SrCaZnSbAs (Cmc2_1, no. 36)
functional: r2SCAN and r2SCAN+rVV10
static k value: 16.8

beta-KBiSe2
functional: r2SCAN and r2SCAN+rVV10
static k value: 35.3

NiRuF6 (R-3, no. 148)
functional: r2SCAN+U and HSE06
static k value: 5.2

C13H14Cl2CoN2 (Imm2)
functional: r2SCAN+rVV10 and HSE06
static k value: 3.8

ZnGaAlS4 (I-4)
functional: r²SCAN
static k value: 8.0

NaPr2OsO6 (P21/c)
functional: r2SCAN and HSE06
static k value: 15.9

strontium zirconium selenide (Pnma, no. 62)
functional: r2SCAN and r2SCAN+rVV10
static k value: 26.4

sillenite Bi12TiO20
functional: r²SCAN
static k value: 41.6
experiment: static permittivity 47 (single crystal)

Ba6Ti5OS15 (C222_1, no. 20)
functional: r²SCAN
static k value: 45.4

dicalcium germanide (Pnma, no. 62)
functional: r²SCAN
static k value: 24.5

Ni2Pt3O8 (C2/m, no. 12)
functional: r2SCAN+U and HSE06
static k value: 9.0

YSi3N5 (P2_12_12_1, no. 19)
functional: r²SCAN
static k value: 14.8

BaBOF3 (P21/c)
functional: r²SCAN
static k value: 8.8

LaInS3 (Pnma, no. 62)
functional: r²SCAN
static k value: 24.1

SrCu2GeS4 (P3_221, no. 154)
functional: r²SCAN
static k value: 10.9

Sr2HfS4 (Pbam, no. 55)
functional: r2SCAN and r2SCAN+rVV10
static k value: 39.7

V2MoSiO6 (P1)
functional: r2SCAN+U and HSE06
static k value: 11.8

KLaSi(CN2)4 (P2_12_12, no. 18)
functional: r²SCAN
static k value: 7.0

KGd2CuS4 (Cmcm)
functional: r2SCAN and PBEsol
static k value: 15.1

Pb2Bi2Se5 (P-3m1, no. 164)
functional: r2SCAN and r2SCAN+rVV10
static k value: 77.0

KNd2NbO6 (C2/m, no. 12)
functional: r²SCAN
static k value: 13.5

strontium metasilicate (P-1, no. 2)
functional: r²SCAN
static k value: 8.0
experiment: SrSiO3 (C2/c): static permittivity 7 (approximate value)

cerium oxychloride (P4/nmm, no. 129)
functional: r2SCAN+U and HSE06
static k value: 15.6

Rb2O2H2SeCl4 (Cmc2_1, no. 36)
functional: r²SCAN
static k value: 10.1